Simulation summary

rev-vdW-DF2 predicts that HCOOH on Mo(110) in the presence of preadsorbed EtCp (2.3 ligands/nm²) (1.75 nm² cell) (remark: this method missed its lab check on clean surfaces; the clean surface's cell may differ in width) has a ΔΔE_ads vs. clean surface (positive = weaker binding) of 0.21 eV.
r2SCAN+rVV10//rev-vdW-DF2 gives chd adsorbed on Ru(0001) precovered with 1.3 PhEt per nm² (1.59 nm² cell, PhEt: ethylbenzene, chd: 1,3-cyclohexadiene) (remark: the same calculation in rev-vdW-DF2 missed its lab check on clean surfaces; the clean surface's cell may differ in width) a ΔΔE_ads vs. clean surface (positive = weaker binding) of 0.51 eV.
r2SCAN+rVV10//rev-vdW-DF2 predicts that SiH4 adsorbed on Si-terminated CoSi2(111) precovered with 3.4 acac per nm² (1.49 nm² cell, acac: acetylacetonate) (remark: the same calculation in rev-vdW-DF2 missed its lab check on clean surfaces; the surface itself rearranges; the layer rearranges into a lower form than its reference; the layer has a lower arrangement that the search missed; the clean surface's cell may differ in width) has a ΔΔE_ads vs. clean surface (positive = weaker binding) of 0.02 eV.
rev-vdW-DF2 predicts that CHOH on Rh(111) in the presence of preadsorbed EtCp (1.9 ligands/nm²) (1.57 nm² cell) (remark: this method missed its lab check on clean surfaces; the clean surface's cell may differ in width) has a ΔΔE_ads vs. clean surface (positive = weaker binding) of 0.06 eV.